Computed values

Task: estimate the HSE12 result for VPd [Pmma, no. 51] (-0.75% [100] uniaxial strain).
Answer: lowest optical phonon at the zone centre (negative if imaginary) -341.5 cm⁻¹

Task: estimate the PET-OMat-S (machine-learned potential) result for ScCu<sub>4</sub>In [F-43m, no. 216].
Answer: lowest optical phonon at the zone centre (negative if imaginary) 99.39 cm⁻¹